Calculated properties

At the harmonic transition-state theory on RPBE//rev-vdW-DF2 level, the reaction TiF4* + SiI3* → TiF3* + SiFI3* on Si/Ti-terminated Ti5Si3(0001) (remark: the program warned about an electronic state) shows a log10(kf/s⁻¹) at 200 °C, per site at unit coverages of -4.0, a log10(kf/s⁻¹) at 300 °C, per site at unit coverages of -1.0, a log10(kf/s⁻¹) at 400 °C, per site at unit coverages of 1.1 and a log10 kb (s⁻¹ per site, unit coverages) at 300 °C of 10.8.
According to harmonic transition-state theory on r2SCAN+rVV10//rev-vdW-DF2, the reaction hfac* + O* → CF3C(O)CC(CF3)O* + OH* on Rh(100) (hfac: hexafluoroacetylacetonate) (remark: the same calculation in rev-vdW-DF2 missed its lab check on barriers; the barrier may be too low, as DFT didn't follow the whole path) has a log10(kf/s⁻¹) at 200 °C, per site at unit coverages of 0.2, a log10(kf/s⁻¹) at 300 °C, per site at unit coverages of 2.3, a log10(kf/s⁻¹) at 400 °C, per site at unit coverages of 3.9 and a log10 kb (s⁻¹ per site, unit coverages) at 300 °C of -0.8.
At the harmonic transition-state theory on RPBE//rev-vdW-DF2 level, the reaction MoH2Cp2* → MoH2(cyclo[CCHCHCHCH])(Cp)* + H* on Mo(321) precovered with 6.6 CO per nm² (1.67 nm² cell) (remark: an adsorbate's ring lies on the surface, and has nearly left its metal; the barrier may be too low, as DFT didn't follow the whole path; DFT didn't follow the whole path; may be too fast, as any rise to the separated fragments isn't counted) shows a log10 of the rate constant of the forward reaction in s⁻¹ at 200 °C of 0.9, a log10 of the rate constant of the forward reaction in s⁻¹ at 300 °C of 3.1 and a log10 of the rate constant of the forward reaction in s⁻¹ at 400 °C of 4.6.
According to harmonic transition-state theory on r2SCAN+rVV10//rev-vdW-DF2, the reaction Ir(C2H4)2(acac)* → Ir(C2H4)2* + acac* on Ir(211) precovered with 4.4 Al per nm² (1.82 nm² cell, acac: acetylacetonate) (remark: the same calculation in rev-vdW-DF2 missed its lab check on clean surfaces' barriers; an adsorbed state may be short-lived; the barrier may be far too high, as the path may not begin at the reactant's lowest pose; no saddle was found on the path; may be too fast, as any rise to the separated fragments isn't counted) has a log10 of the rate constant of the forward reaction in s⁻¹ at 200 °C of 9.5, a log10 of the rate constant of the forward reaction in s⁻¹ at 300 °C of 10.6 and a log10 of the rate constant of the forward reaction in s⁻¹ at 400 °C of 11.4.
At the harmonic transition-state theory on optB88-vdW//rev-vdW-DF2 level, the bond-breaking step NH3* → NH2* + hydrogen adatom on ruthenium (0001) with a preadsorbed CH3 density of 6.9 nm⁻² (in-plane cell area 1.02 nm²) (remark: the same calculation in rev-vdW-DF2 missed its lab check on clean surfaces' barriers) shows a log10 of the rate constant of the forward reaction in s⁻¹ at 200 °C of 2.9, a log10 of the rate constant of the forward reaction in s⁻¹ at 300 °C of 4.7, a log10 of the rate constant of the forward reaction in s⁻¹ at 400 °C of 6.1, a log10 kb (s⁻¹ per site, unit coverages) at 300 °C of 6.6 and a base-10 logarithm of the reaction probability per incident gas molecule at 300 °C, if not blocked by the layer of -4.4.
At the harmonic transition-state theory on r2SCAN+rVV10//rev-vdW-DF2 level, the reaction Rh(C2H4)2* → Rh(C2H4)* + C2H4* on Al/Rh-terminated RhAl(110) precovered with 4.0 Al(CH3) per nm² (1.01 nm² cell) (remark: the same calculation in rev-vdW-DF2 missed its lab check on clean surfaces' barriers; an adsorbed state may be short-lived) shows a log10 of the rate constant of the forward reaction in s⁻¹ at 200 °C of 6.6, a log10 of the rate constant of the forward reaction in s⁻¹ at 300 °C of 8.1 and a log10 of the rate constant of the forward reaction in s⁻¹ at 400 °C of 9.1.
According to harmonic transition-state theory on RPBE//rev-vdW-DF2, the dissociation of Al(N(CH3)2)2F* into Al(N(CH3)2)2* and F* on Al/Ru-terminated RuAl(110) has a log10 of the rate constant of the forward reaction in s⁻¹ at 200 °C of 1.0, a log10 of the rate constant of the forward reaction in s⁻¹ at 300 °C of 3.2, a log10 of the rate constant of the forward reaction in s⁻¹ at 400 °C of 4.8, a log10 kb (s⁻¹ per site, unit coverages) at 300 °C of 13.1 and a log10 of the fraction of gas-phase collisions with the surface that lead to reaction at 300 °C of -6.6.
According to harmonic transition-state theory on optB88-vdW//rev-vdW-DF2, the surface reaction AlH(CH3)2* → Al(CH3)2* + H* on NiAl (110), Al/Ni-terminated, carrying 3.0 EtCp per nm² beforehand (in-plane cell area 1.64 nm²) (remark: the same calculation in rev-vdW-DF2 missed its lab check on clean surfaces' barriers; the layer rearranges into a higher form than its reference, and a lower one may exist) has a log10 of the rate constant of the forward reaction in s⁻¹ at 200 °C of 11.6, a log10 of the rate constant of the forward reaction in s⁻¹ at 300 °C of 11.9, a log10 of the rate constant of the forward reaction in s⁻¹ at 400 °C of 12.2 and a log10 kb (s⁻¹ per site, unit coverages) at 300 °C of 13.0.
According to harmonic transition-state theory on r2SCAN+rVV10//rev-vdW-DF2, the reaction (EtCp)* → cyclo[C(CHCH3)CHCHCHCH]* + H* on Co/Si-terminated CoSi2(110) (remark: the same calculation in rev-vdW-DF2 missed its lab check on barriers) has a log10 of the rate constant of the forward reaction in s⁻¹ at 200 °C of 11.6, a log10 of the rate constant of the forward reaction in s⁻¹ at 300 °C of 11.5, a log10 of the rate constant of the forward reaction in s⁻¹ at 400 °C of 11.5 and a log10 kb (s⁻¹ per site, unit coverages) at 300 °C of 9.1.
At the harmonic transition-state theory on rev-vdW-DF2 level, the reaction Cu(hfac)2* → Cu(hfac)* + hfac* on Al/Cu-terminated η2-CuAl(001) (axes b < c < a) (hfac: hexafluoroacetylacetonate) (remark: this method missed its lab check on barriers; it probably has a faster way to split; an earlier saddle may be higher) shows a log10 of the rate constant of the forward reaction in s⁻¹ at 200 °C of 9.8, a log10 of the rate constant of the forward reaction in s⁻¹ at 300 °C of 10.3, a log10 of the rate constant of the forward reaction in s⁻¹ at 400 °C of 10.7, a log10 kb (s⁻¹ per site, unit coverages) at 300 °C of -2.1 and a log10 of the fraction of gas-phase collisions with the surface that lead to reaction at 300 °C of 0.0.
According to harmonic transition-state theory on optB88-vdW//rev-vdW-DF2, the surface reaction cyclo[CH2CH2CH2CH2CH2CH2CH2CH2](ads) → cyclo[CH2CH2CH2CH2CH2CH2CH2CH](ads) + H(ads) on Pt(111) (remark: the same calculation in rev-vdW-DF2 missed its lab check on barriers) has a log10 of the rate constant of the forward reaction in s⁻¹ at 200 °C of 4.9, a log10 of the rate constant of the forward reaction in s⁻¹ at 300 °C of 6.3, a log10 of the rate constant of the forward reaction in s⁻¹ at 400 °C of 7.2, a log10 kb (s⁻¹ per site, unit coverages) at 300 °C of 6.3 and a log10 of the fraction of gas-phase collisions with the surface that lead to reaction at 300 °C of -1.7.
According to harmonic transition-state theory on optB88-vdW//rev-vdW-DF2, the reaction SiH4* → SiH3* + H* on Si-terminated tetragonal MoSi2(112) precovered with 9.7 F per nm² (1.24 nm² cell) (remark: the same calculation in rev-vdW-DF2 missed its lab check on clean surfaces' barriers; the surface itself rearranges; the barrier may be too high, as the path starts above the reactants' lowest state; the layer rearranges into a higher form than its reference, and a lower one may exist; may include a further rebuilding of the surface) has a log10 of the rate constant of the forward reaction in s⁻¹ at 200 °C of 0.8, a log10 of the rate constant of the forward reaction in s⁻¹ at 300 °C of 2.8, a log10 of the rate constant of the forward reaction in s⁻¹ at 400 °C of 4.1 and a log10 kb (s⁻¹ per site, unit coverages) at 300 °C of 6.2.
According to harmonic transition-state theory on rev-vdW-DF2, the reaction SiH3Cl* → SiH2Cl* + H* on Ni/Si-terminated NiSi(111) precovered with 7.8 Ni per nm² (1.16 nm² cell) (remark: this method missed its lab check on clean surfaces' barriers; an adsorbed state may be short-lived; it may split as it lands; the saddle is mainly another motion than the bond's breaking) has a log10 of the rate constant of the forward reaction in s⁻¹ at 200 °C of 13.0, a log10 of the rate constant of the forward reaction in s⁻¹ at 300 °C of 13.1 and a log10 of the rate constant of the forward reaction in s⁻¹ at 400 °C of 13.1.
At the harmonic transition-state theory on RPBE//rev-vdW-DF2 level, the elementary step CHCHCHCHCH* + * → CHCHCHCH* + CH* on Al-terminated Ni2Al3(10-11) shows a log10 of the rate constant of the forward reaction in s⁻¹ at 200 °C of 5.7, a log10 of the rate constant of the forward reaction in s⁻¹ at 300 °C of 7.1, a log10 of the rate constant of the forward reaction in s⁻¹ at 400 °C of 8.1 and a log10 kb (s⁻¹ per site, unit coverages) at 300 °C of 0.1.
According to harmonic transition-state theory on RPBE//rev-vdW-DF2, the reaction Al(N(CH3)2)3* → Al(N(CH3)2)2* + N(CH3)2* on Al-terminated θ-CuAl2(001) precovered with 3.8 N(CH3)2 per nm² (in-plane cell area 1.83 nm²) (remark: the surface itself rearranges; the layer rearranges into a higher form than its reference, and a lower one may exist; may be too fast, as any rise to the separated fragments isn't counted; the reactant is unbound in this method, so this means little) has a log10 of the rate constant of the forward reaction in s⁻¹ at 200 °C of 0.9, a log10 of the rate constant of the forward reaction in s⁻¹ at 300 °C of 3.0 and a log10 of the rate constant of the forward reaction in s⁻¹ at 400 °C of 4.4.
According to harmonic transition-state theory on RPBE//rev-vdW-DF2, the SiH2Cl2* → SiHCl2* + H* elementary reaction on Si-terminated PtSi ((011) facet, axes b < a < c) with an F precoverage of 5.1 per nm² (in-plane cell area 1.58 nm²) (remark: the reactant is unbound in this method, so this means little) has a log10 of the rate constant of the forward reaction in s⁻¹ at 200 °C of 2.5, a log10 of the rate constant of the forward reaction in s⁻¹ at 300 °C of 4.1 and a log10 of the rate constant of the forward reaction in s⁻¹ at 400 °C of 5.2.
According to harmonic transition-state theory on r2SCAN+rVV10//rev-vdW-DF2, the surface reaction MoI4* + SiH3* ⟶ MoI3* + SiH3I* on the Si-terminated Mo5Si3(110) slab (remark: the same calculation in rev-vdW-DF2 missed its lab check on barriers; only an estimate, as no saddle converged) has a log10(kf/s⁻¹) at 200 °C, per site at unit coverages of 2.9, a log10(kf/s⁻¹) at 300 °C, per site at unit coverages of 4.5, a log10(kf/s⁻¹) at 400 °C, per site at unit coverages of 5.7 and a log10 kb (s⁻¹ per site, unit coverages) at 300 °C of -6.7.
At the harmonic transition-state theory on r2SCAN+rVV10//rev-vdW-DF2 level, the reaction Ti(CH3)2Cp2* → Ti(CH3)Cp2* + CH3* on N/Ti-terminated TiN(100) (remark: the same calculation in rev-vdW-DF2 missed its lab check on barriers; the barrier may be too low, as DFT didn't follow the whole path) shows a log10 of the rate constant of the forward reaction in s⁻¹ at 200 °C of 11.1, a log10 of the rate constant of the forward reaction in s⁻¹ at 300 °C of 11.4, a log10 of the rate constant of the forward reaction in s⁻¹ at 400 °C of 11.6, a log10 kb (s⁻¹ per site, unit coverages) at 300 °C of 5.0 and a log10 of the fraction of gas-phase collisions with the surface that lead to reaction at 300 °C of 0.0.
At the harmonic transition-state theory on optB88-vdW//rev-vdW-DF2 level, the reaction AlH2(EtCp)* → AlH2* + (EtCp)* on Al/Co-terminated CoAl(110) (remark: the same calculation in rev-vdW-DF2 missed its lab check on barriers; an adsorbate's ring lies on the surface, and has nearly left its metal; the saddle has no imaginary mode on a rigid slab) shows a log10 of the rate constant of the forward reaction in s⁻¹ at 200 °C of 7.0, a log10 of the rate constant of the forward reaction in s⁻¹ at 300 °C of 8.1 and a log10 of the rate constant of the forward reaction in s⁻¹ at 400 °C of 8.9.
At the harmonic transition-state theory on rev-vdW-DF2 level, the reaction AlCpCl2* → AlCl2* + (Cp)* on Al-terminated D023-ZrAl3(110) (remark: this method missed its lab check on barriers) shows a log10 of the rate constant of the forward reaction in s⁻¹ at 200 °C of 9.4, a log10 of the rate constant of the forward reaction in s⁻¹ at 300 °C of 10.0, a log10 of the rate constant of the forward reaction in s⁻¹ at 400 °C of 10.5, a log10 kb (s⁻¹ per site, unit coverages) at 300 °C of 10.5 and a log10 of the fraction of gas-phase collisions with the surface that lead to reaction at 300 °C of 0.0.
At the harmonic transition-state theory on RPBE//rev-vdW-DF2 level, the step TiF2* + H* → TiF* + HF* on the C54 TiSi2(131) surface terminated by Si/Ti (setting a < b < c) shows a log10(kf/s⁻¹) at 200 °C, per site at unit coverages of -14.1, a log10(kf/s⁻¹) at 300 °C, per site at unit coverages of -9.3, a log10(kf/s⁻¹) at 400 °C, per site at unit coverages of -5.9 and a log10 kb (s⁻¹ per site, unit coverages) at 300 °C of 9.7.